With AFQMC, we obtain for BeCdSi2As4 in I-4 a cohesive energy (E_coh) of 3.441 eV per atom.